Simulation summary

compound, symmetry, system, functional, remark, result
amorphous Ga-Zn-O with Ga:Zn = 1:1, -, "Ga atom (bonded to 5 O; 3.48 Å from the defect) at interstitial H (charge -1; as H on metal; nearest metals Ga at 1.5 Å, Zn at 2.8 Å, Zn at 2.9 Å, Ga at 3.1 Å and Ga at 3.2 Å)", r2SCAN meta-GGA, such values missed their lab check; a learned potential made the glass; usually not the lowest form at this charge, ⁷¹Ga quadrupole coupling constant (C_Q) -4.1 MHz; asymmetry η_Q of the quadrupole coupling tensor 0.36
amorphous In-Ga-Zn-O (In:Ga:Zn = 1:1:2), -, "O atom (bonded to 2 In and 1 Ga; to 1 In, 1 Ga and 1 Zn without the defect; 3.98 Å from the defect) at an O vacancy (charge +2; the missing O was bonded to 2 In and 2 Zn; nearest metals Zn at 2.3 Å, In at 2.3 Å, In at 2.4 Å, Zn at 2.9 Å and Zn at 3.2 Å)", LAK on r2SCAN geometries, "such values missed their lab check; a learned potential made the glass; includes a lasting rearrangement of the glass; the sign means little, as η is near 1", ¹⁷O quadrupole coupling C_Q (eQV_zz/h) -3.94 MHz
single NbOI2-type layer of TaOClI placed with Cl at the top and I at the bottom, -, relaxed from a polar initial structure, HSE06 on r2SCAN+rVV10 geometries, not checked against measurements; it has no polar well, vacuum-to-vacuum electrostatic potential step (top minus bottom) -1.039 V
aqueous reaction H2O + C2H8O2Si2 (SMILES O[Si]1(O)C[SiH2]C1) → Si(OH)3(CH2SiH2CH3), -, "1 M undissociated species in pure water, implicit solvent only", DLPNO-CCSD(T)/CBS//B3LYP-D4 plus ωB97M-V/SMD solvation, checked against only a few measurements, reaction free energy at 25 °C -150.7 kJ/mol
isolated Hf adatom on NH-terminated TiN(111) (1 ML NH on the sites of the next N layer), -, -, RPBE, "the same calculation in r2SCAN+rVV10 missed its lab check on metal adatoms; the adatom is metastable, as it's lower once it enters or rearranges the surface; it has partly or wholly broken a bond of the surface; an idealized termination", adsorption energy relative to the free atom (negative = bound) -6.661 eV
amorphous In-Ga-Zn-O (In:Ga:Zn = 2:3:1), -, "O atom (bonded to 1 In, 1 Ga and 1 Zn; 2.79 Å from the defect) at an O vacancy holding two H (charge 0; as two H on metals; the missing O was bonded to 1 In and 2 Ga; nearest metals Ga at 2.0 Å, In at 2.1 Å, Ga at 2.5 Å, In at 3.0 Å and Ga at 3.4 Å)", r2SCAN meta-GGA, not checked against measurements; a learned potential made the glass; with the core hole its sign may differ, "initial-state chemical shift of the O 1s binding energy from its mean in the defect-free film -0.19 eV; ΔE_B(O 1s, initial state) with respect to the same site in the defect-free cell -0.04 eV"
gas-phase abstraction Pt(MeCp)(CH3)3 + CF3 → Pt(MeCp)(CH2)(CH3)2 + CHF3, -, -, PBE0-D3(BJ)//ωB97X-D3(BJ), the same calculation in ωB97M-V missed its lab check on transition metals' reaction enthalpies, ΔH_r(T = 298 K) -23.0 kJ/mol
H/Ge(100)-(2×1) with H-Ge-Ge-H dimers, -, "etch step (*Ge)GeH3 + *Ge-H → *Ge + *Ge + GeH4(g) (GeH4 leaving, with a neighbour's H; once the site has reacted with 2 H2), cell area 1.28 nm²", transition-state theory on rev-vdW-DF2//r2SCAN+rVV10, r2SCAN+rVV10 missed its lab check on barriers, log10(k/s⁻¹) for barrier crossing at 25 °C -5.3; log10(k/s⁻¹) for barrier crossing at 250 °C 2.9; log10(k/s⁻¹) for barrier crossing at 600 °C 7.3
amorphous InGaZnO4 cooled from the melt at 3 K/ps, -, "O atom (neighbours Ga at 1.88 Å (which has 4 O), Zn at 1.93 Å (4 O), Zn at 2.08 Å (4 O), Zn at 2.11 Å (4 O); 2.5 Å from the defect) at an O vacancy (charge +2; the missing O was bonded to 1 In, 1 Ga and 2 Zn; nearest metals Zn at 2.1 Å, In at 2.2 Å, Zn at 2.3 Å, Ga at 2.6 Å and Ga at 3.6 Å)", r2SCAN with a full core hole, such values missed their lab check; a learned potential made the glass; includes a lasting rearrangement of the glass, O K-edge XAS onset shift vs. the same atom in the defect-free structure -0.10 eV; defect-induced shift of the same atom's O K-edge absorption centroid -0.05 eV
isolated Ag adatom on Rh(111) under 3% biaxial compressive strain, -, -, transition-state theory on RPBE with PBEsol's prefactor, "not checked against measurements; only a scale, as the barrier is under 3 kT", "surface-diffusion hop rate per path, lowest-barrier direction, 25 °C 1.3e+11 s⁻¹; surface-diffusion hop rate per path, lowest-barrier direction, 100 °C 2.1e+11 s⁻¹; surface-diffusion hop rate per path, lowest-barrier direction, 250 °C 3.4e+11 s⁻¹; surface-diffusion hop rate per path, lowest-barrier direction, 400 °C 4.6e+11 s⁻¹"
"Br_S-doped wurtzite CdS (P63mc, 2.78% of S sites, 5.5×10²⁰ cm⁻³)", -, "periodically repeated neutral impurity, at the pure host's r2SCAN+rVV10 lattice constants, SOC not included", r2SCAN meta-GGA, not checked against measurements, "rms electron–defect scattering matrix element of the dopant multiplied by supercell volume Ω, for q = 0.47 Å⁻¹ at 0.85 eV from the conduction band edge 47 eV Å³"
gaseous BBr3, -, name: boron tribromide, G0W0@ωB97X-D3(BJ)//ωB97X-D3(BJ), not checked against measurements, "binding energy of occupied level 6, counted from the highest, with levels of like energy grouped 24.6 eV; binding energy of occupied level 7, counted from the highest, with levels of like energy grouped 26.0 eV"
O vacancy in a Ti3AlC(001)/monoclinic HfO2(001)/Ti3AlC(001) stack, -, "9.3 angstrom from the electrode's outer atomic plane at interface no. 2, inside monoclinic HfO2, bonding partners 4 Hf, 7.5×10¹³ per square centimetre", r2SCAN meta-GGA, one site in one model, "defect charge state in electronic equilibrium with the electrode 0.00 e; Bader charge transfer from defect to electrode, in electrons gained by the electrode 0.00; nearest Hf-Hf distance spanning the vacancy 3.40 Å"
β-Ga2O3, C2/m, "Ti on Ga's site next to Zn on Ga's site, in its lowest form at each charge", HSE06 hybrid DFT, not checked against measurements, "ΔE_f (q = 0) at a hydrostatic volume change ΔV/V_0 = -1.5% 80 meV; ΔE_f (q = 0) at a hydrostatic volume change ΔV/V_0 = +1.5% -80 meV; change in defect formation energy at -2% biaxial strain in the (001) plane for charge state 0 143 meV; change in defect formation energy at +2% biaxial strain in the (001) plane for charge state 0 -158 meV; ΔE^f (q = 0, σ ∥ [100], ε = -1%) 16 meV; ΔE^f (q = 0, σ ∥ [100], ε = +1%) -16 meV"
silicon (Si), -, "tin-platinum pair (Sn_Si–Pt_Si), charge +1, spin 1/2, about Cs symmetry, nucleus: Sn with 3 Si at 2.55 to 2.56 Å and 1 Pt at 2.59 Å, part of the defect, 3.92 Å from the atom with the most spin", HSE06 hybrid DFT, -, Voronoi spin population of the atom 0.009 electrons; s-projected spin magnetization within the atom's PAW sphere -0.002 electrons; spin-up minus spin-down p occupation in the atom's PAW sphere -0.001 electrons; integrated d spin density inside the atomic PAW sphere 0.007 electrons; f-projected spin magnetization within the atom's PAW sphere 0.001 electrons
an extra Co atom in amorphous GeO2, -, "charge 0, mean over cells' lowest sites", r2SCAN meta-GGA, not checked against measurements; a learned potential made the glass, heat of solution relative to bulk Co 0.55 eV; solution energy referenced to the isolated Co atom -4.08 eV
amorphous In-Zn oxide (In:Zn = 1:3), -, "In atom (bonded to 5 O at 2.09 to 2.28 Å), defect-free, quenched sample 6", LAK on r2SCAN geometries, "such values missed their lab check, which had only other elements; a learned potential made the glass", ¹¹⁵In NMR quadrupolar coupling parameter C_Q -153 MHz
transition state of the gas-phase abstraction W((CH3)3CN)2(N(CH3)2)2 + CH3 → W(CH3C(CH2)(CH3)N)((CH3)3CN)(N(CH3)2)2 + CH4, -, doublet PES, ωB97X-D3(BJ), -, length of the breaking C–H bond 1.34 Å; bond order (Mayer) of the C–H bond undergoing cleavage 0.51; r_C–H (forming bond) 1.36 Å; C–H Mayer bond order (forming bond) 0.55
"SnO2(110) (rutile), hydroxylated, with 4.7 terminal OH/nm² and 4.7 bridging OH/nm²", -, "Cl atom (in Cl5Si2; bonded to Si; one of 5 alike) of the adsorbed product of the step O-H* + Si2Cl6 → O-Si(SiCl3)Cl2* + HCl (SiCl3 = trichlorosilyl), adsorption density 0.78 nm⁻²", r2SCAN on r2SCAN+rVV10 geometries, the product may have lower forms, "Bader charge on Cl in the ground state -0.73 e; q_Bader(Cl) with the core hole (hole charge included) 0.02 e; number of electrons gained by the adsorbate on core-hole formation from Bader analysis, which overestimates the charge transfer 0.07; CLS_max − CLS_min for Cl 2p3/2 over like atoms (initial state) 0.29 eV"
CH3C(O)CHCCH_ad → CH2C(O)CHCCH_ad + H_ad on the (010) facet of ScSi terminated by both Sc and Si (axis lengths c < a < b), -, -, harmonic transition-state theory on RPBE//rev-vdW-DF2, -, log10(k_f/s⁻¹) at 200 °C 0.2; log10(k_f/s⁻¹) at 300 °C 2.2; log10(k_f/s⁻¹) at 400 °C 3.7; log10 of the backward rate constant in site⁻¹ s⁻¹ at 300 °C and unit coverages 5.1
baddeleyite (zirconium dioxide), -, "rhodium-for-zirconium substitution, charge +1, spin 1, about C1 symmetry, nucleus: O with 1 Rh at 2.08 Å and 3 Zr at 2.18 to 2.32 Å, 2.08 Å from the atom with the most spin", PBEsol on HSE06 geometries, -, a_iso(¹⁷O) -1.74 MHz; ¹⁷O anisotropic hfi parameter (A∥ − a)/2 -2.57 MHz; ¹⁷O quadrupolar coupling constant C_Q -4.10 MHz; Voronoi spin population of the atom 0.024 electrons
interstitial hydrogen near the interface between amorphous Al2O3 and monolayer WSe2, -, "3.3 Å into the amorphous Al2O3 from interface 2, bonded to 1 O at charge +1, bonded to 2 Al at charge -1, Fermi level at the VBM of monolayer WSe2, against H2 molecules", HISS, one site in one model; includes a wider rearrangement of the stack; not checked against measurements, formation energy (q = +1) -1.27 eV
Pd substituted at the Ti position in non-crystalline Ti35Al15N50, -, averaged over sites, r2SCAN meta-GGA, not checked against measurements; a learned potential made the glass, substitutional formation energy referenced to bulk Pd and bulk Ti 2.90 eV
corundum (aluminum oxide), -, "rhenium-for-aluminum substitution, spin-polarized, total moment 3 μB at charge state +1 and 2 μB at charge state 0", r2SCAN meta-GGA, "from an extrapolated curve; such barriers missed their lab check, and real ones can be far lower", "height of the crossing point above the initial-state minimum in the configuration coordinate diagram, electron capture at q = +1 1.05 eV"